Computed values

According to HSE06, a Mg-on-B substitution in c-boron nitride (charge +1, spin 1, about C3v symmetry, nucleus: B with 4 N at 1.55 to 1.57 Å, 2.76 Å from the atom with the most spin, mean of 6 alike) (remark: probably depends on the cell's size; in a test radical the isotropic part was over 25% off the all-electron value) has a principal ¹¹B hyperfine coupling constant of smallest magnitude of -1.61 MHz, a ¹¹B principal hyperfine component A$_{2}$ (intermediate in magnitude) of -2.19 MHz, a largest-magnitude principal value of A(¹¹B) of -2.40 MHz and a core spin-polarisation contribution to the ¹¹B Fermi contact term of 0.18 MHz.